DFT results

Q: What does r2SCAN meta-GGA give for intermetallic Cu₅Ga₃ [No. 65]?
A: The number of electrons in occupied 3d states per Cu atom is 9.7, the band center ε_3d − E_F of occupied Cu states is -3.66 eV, the number of electrons in occupied 4s states per Ga atom is 1.2, the band center ε_4s − E_F of occupied Ga states is -7.29 eV, the number of electrons in occupied 4p states per Ga atom is 2.7 and the band center ε_4p − E_F of occupied Ga states is -4.37 eV.

Task: estimate the r2SCAN meta-GGA result for PdSbO4 [P2/c].
Answer: energy above the ground-state hull 43 meV atom⁻¹, cohesive energy 4.01 eV/atom, ρ_calc 7.02 g/cm^3 and formation enthalpy with spin-orbit coupling -1.005 eV/atom